## Cu₁₂AlZnBi₂ (P6̄m2)
vdW-DF-cx results
remark: doubtful: it includes the strain energy of another functional's geometry
alloy formation enthalpy from the P6̄m2 parent compounds Cu₆AlBi and Cu₆ZnBi: -0.118 meV per atom